orthorhombic magnesium bismuth oxide MgBi2O5 in Cmcm; PW91; average volume per atom 16.6 Å³ per atom
InSbSTe2, 2D sheet; DFT-LDA (remark: doubtful); VBM depth below vacuum 5.59 eV
cubic sodium scandium zirconium oxide NaScZr2O6 in Fm-3m; MACE-MPA-0 (machine-learned potential); E_f -2.78 eV atom⁻¹
RuCoPtNi in Pmmm, on the lattice of FeCoPtNi; DFT (PBE); net spin moment 0.65 μB per atom
trigonal thallium lithium indium chloride Tl2LiInCl6 in P-3m1, at 6 GPa; DFT (PBE); relative volume change -22.20 %
tetragonal barium calcium titanium oxide BaCaTi2O6 in P4/mmm, +4.5% biaxial strain in the (001) plane; DFT-LDA (remark: doubtful: it includes the strain energy of another functional's geometry); E(ε) − E(0) 75.10 meV per atom
tetragonal lithium silver telluride LiAgTe in P4/nmm; PBE+SOC; average DOS within approximately ±0.4 eV of the Fermi level 0.163 states/eV per atom
cubic Ag-In-Sn compound AgInSn in F-43m; DFT (PBEsol) (remark: without LO-TO splitting); maximum zone-center phonon frequency (no LO-TO splitting) 132 cm⁻¹
tetragonal potassium copper titanium nitride KCuTiN2 in P-4m2; LDA (VWN); theoretical band-gap energy 1.03 eV
hexagonal B2NP in P-6m2; DFT (PBE); direction-averaged hole mass m_h (harmonic mean) 0.116 mₑ
orthorhombic NbReS2Te2 in Pmn21; r2SCAN+D3(BJ); E_f -0.58 eV atom⁻¹
monoclinic Ag-Cu-Al compound AgCuAl in C2/m; DFT (PBEsol) (remark: without LO-TO splitting); maximum zone-center phonon frequency (no LO-TO splitting) 286 cm⁻¹
Co3Ni2Si10 in C2/m, +3% uniaxial strain along [010]; DFT (PBEsol); average DOS within approximately ±0.4 eV of the Fermi level 0.234 states/eV per atom
Pt in Fm-3m; DFT (PBEsol); average DOS within approximately ±0.2 eV of the Fermi level 1.778 states/eV per atom; average band velocity magnitude at E_F 4.328 10⁵ m/s; modulus of rigidity (Hill average) 70.68 GPa; E_Hill 196.2 GPa; elastic constant C11 364.2 GPa; elastic constant C12 256.0 GPa; vs experimental value: shear modulus = 61 GPa (fcc), Young's modulus = 171 GPa (fcc, 293 K, static), C11 = 346.7 GPa (single crystal, 300 K), C12 = 251 GPa (fcc)
orthorhombic tin magnesium oxide Sn3MgO4 in Amm2, +1.6% biaxial strain in the (001) plane; PET-MAD-S 1.6+D3(BJ) (machine-learned potential); E(ε) − E(0) 5.018 meV per atom; average of the two in-plane principal stresses (tension taken as positive) 2.796 GPa
trigonal hafnium zirconium molybdenum nitride Hf2ZrMoN4 in P3m1, +1% biaxial strain in the (0001) plane; DFT (PBEsol); average DOS within approximately ±0.2 eV of the Fermi level 0.394 states/eV per atom; E(ε) − E(0) 2.573 meV per atom; average of the two in-plane principal stresses (tension taken as positive) 3.802 GPa
hexagonal Ti6AlSiC4 in P-6m2, +3% biaxial strain in the (0001) plane, other dimensions held; DFT (PBE) (remark: doubtful); E(ε) − E(0) 28.20 meV per atom
B2 MnPd, +0.5% biaxial strain in the (001) plane; DFT (PBEsol); average DOS within approximately ±0.4 eV of the Fermi level 0.631 states/eV per atom; E(ε) − E(0) -1.818 meV per atom; average of the two in-plane principal stresses (tension taken as positive) -2.504 GPa
monoclinic gallium scandium oxide Ga3ScO6 in Cm; MACE-MPA-0 (machine-learned potential); E_f -2.35 eV atom⁻¹
NbRe2 in P-3m1; DFT (PBEsol); crystallographic density D_x 16.51 g/cm³; avg. NN distance r_NN 2.698 Å; unit-cell edge length a 2.780 Å; lattice constant c 6.996 Å; average distance from the Re site to its 12 nearest neighbors 2.784 Å
trigonal In3AlP3As in P3m1, +0.75% uniaxial strain along [0001]; DFT (PBEsol); average volume per atom 24.8 Å³ per atom
rhombohedral LaAlO3 in R-3c; GW (G0W0@PBEsol); theoretical minimum direct band gap 6.027 eV; vs experimental value: band gap = 5.6 eV (perovskite)
trigonal mercury zinc sulfide HgZn3S4 in P3m1, -0.75% biaxial strain in the (0001) plane; DFT (PBE); average volume per atom 21.5 Å³ per atom
cubic Ac-Zn-Sn compound Ac2ZnSn in Fm-3m, -1% biaxial strain in the (001) plane; DFT (PBEsol); theoretical band-gap energy 0.00 eV
tetragonal lithium beryllium phosphide LiBeP in P4/nmm, +1.5% biaxial strain in the (001) plane, other dimensions held; DFT-LDA; E(ε) − E(0) 3.377 meV per atom; average of the two in-plane principal stresses (tension taken as positive) 2.815 GPa
orthorhombic silica (SiO2) in C2221, -2% biaxial strain in the (001) plane; DFT (r2SCAN); E(ε) − E(0) 3.142 meV per atom; average of the two in-plane principal stresses (tension taken as positive) -1.356 GPa
tetragonal hafnium titanium vanadium oxide HfTi2VO8 in P-4m2; LAK; net spin moment 0.08 μB per atom
HfZrO4 in P21/m, +2% biaxial strain in the (001) plane; HSE06@PBE; theoretical minimum direct band gap 6.309 eV
hexagonal scandium indium bismuth arsenide ScIn2Bi2As in P-6m2; DFT-LDA; E_f -0.16 eV atom⁻¹
chalcopyrite CuInSe2 in I-42d, -1.5% biaxial strain in the (001) plane; PET-OMat-S+D3(BJ) (machine-learned potential); E(ε) − E(0) 1.840 meV per atom; average of the two in-plane principal stresses (tension taken as positive) -0.832 GPa
orthorhombic vanadium tungsten nitride V2W5N7 in Amm2; DFT (PBE); bulk modulus 357 GPa
orthorhombic Au-Cu-Sn compound AuCuSn2 in Imm2; optB88-vdW; average DOS within approximately ±0.2 eV of the Fermi level 0.346 states/eV per atom